First-principles data

When Hf3Ta2WN6 (P3m1) (+3% uniaxial strain along [11-20], other dimensions held) is calculated with r2SCAN meta-GGA, the mean NN distance is 2.199 Å, the min. N–1NN distance is 2.168 Å and the longest N bond length in the first coordination shell is 2.363 Å.